Computed values

formula  symmetry  theory  shear modulus μ [GPa]  elastic modulus [GPa]
palladium chromium oxide PdCr2O6  P4_2/mnm, tetragonal  PBE  98  257